Calculated properties

1. AlB2-type NbB₂: PET-OMAD-S (machine-learned potential) (remark: without LO-TO splitting) highest phonon wavenumber at q = 0 (without LO–TO splitting) 764 cm⁻¹
2. PdPtGeSi (#31): MACE-MPA-0 (machine-learned potential) (remark: without LO-TO splitting) highest phonon wavenumber at q = 0 (without LO–TO splitting) 340 cm⁻¹
3. LiAuCsCl₃ (#40): GGA-PBE (remark: without LO-TO splitting) highest phonon wavenumber at q = 0 (without LO–TO splitting) 438 cm⁻¹
4. SbOF (#14): PBE+D3(BJ) (remark: without LO-TO splitting) highest phonon wavenumber at q = 0 (without LO–TO splitting) 572 cm⁻¹
5. TaGe₂Sb (#160): PET-OMat-S (machine-learned potential) (remark: doubtful: it relaxed to a cell whose proportions differ from the given one's by over 8%; without LO-TO splitting) highest phonon wavenumber at q = 0 (without LO–TO splitting) 212 cm⁻¹
6. Al₂SbAs (#115): SevenNet-0 (machine-learned potential) (remark: without LO-TO splitting) highest phonon wavenumber at q = 0 (without LO–TO splitting) 316 cm⁻¹
7. Sn₂N₂S (#71): GGA-PBEsol (remark: without LO-TO splitting) highest phonon wavenumber at q = 0 (without LO–TO splitting) 715 cm⁻¹
8. rock-salt TiN (Fm-3m), -1% uniaxial strain along [001]: GGA-PBE (remark: without LO-TO splitting) highest phonon wavenumber at q = 0 (without LO–TO splitting) 536 cm⁻¹
9. GaBNP (#187), (0001)-plane biaxial strain: +1%, cell clamped out of plane: PET-OMat-S+D3(BJ) (machine-learned potential) (remark: without LO-TO splitting) highest phonon wavenumber at q = 0 (without LO–TO splitting) 934 cm⁻¹
10. Ga₂InP₃ (#119), -3.6% strain along [100], no Poisson relaxation: GGA-PBEsol (remark: without LO-TO splitting) highest phonon wavenumber at q = 0 (without LO–TO splitting) 374 cm⁻¹
11. ScCuOTe (Pmm2), +2% biaxial strain in the (001) plane: SevenNet-l3i5 (machine-learned potential) (remark: without LO-TO splitting) highest phonon wavenumber at q = 0 (without LO–TO splitting) 291 cm⁻¹
12. MnCoNi6 (P4/mmm): MACE-MPA-0 (machine-learned potential) (remark: without LO-TO splitting) highest phonon wavenumber at q = 0 (without LO–TO splitting) 256 cm⁻¹